DFT results

Compound  Symmetry  Theory  Remark  E_mix (ref. PtB and RhB, both I4/mmm) [meV per atom]
B2PtRh  F222, No. 22  r2SCAN+SOC  doubtful: it includes the strain energy of another functional's geometry  -10.15